{"formula": "AuGa2", "sg": "Pbca, #61", "case": "on the lattice of AuSn2", "xc": "r2SCAN", "computed band gap [eV]": 0.00, "measured": "unstrained AuGa2 (CaF2 type, Fm-3m): band gap 0 eV (a metal, no gap)"}
{"formula": "Ca6HfS8", "sg": "Fm-3m, #225", "xc": "HSE06", "computed band gap [eV]": 3.31}
{"formula": "C6H4FNO2", "sg": "P1", "case": "at 2 GPa", "xc": "PBE0", "computed band gap [eV]": 4.74}
{"formula": "AuInSe2", "sg": "R-3m, #166", "xc": "MS2", "computed band gap [eV]": 0.23}
{"formula": "C8H7NO2", "sg": "P2_1, #4", "xc": "CAM-B3LYP", "computed band gap [eV]": 6.17}
{"formula": "C29H23OP", "sg": "Cc, #9", "case": "at 0.5 GPa", "xc": "DD-r2SCANH", "computed band gap [eV]": 5.87}
{"formula": "MoRuSi", "sg": "P-6m2, #187", "xc": "LDA", "computed band gap [eV]": 0.00}
{"formula": "K2LaYO4", "sg": "P2/m, #10", "xc": "r2SCAN", "computed band gap [eV]": 4.06}